Calculated properties

1. AgIn4AlSe8 (space group P-42m): r2SCAN+rVV10 mean on site force constant (Ag) 51 N/m, mean on site force constant (In) 139 N/m, mean on site force constant (Al) 164 N/m, mean on site force constant (Se) 119 N/m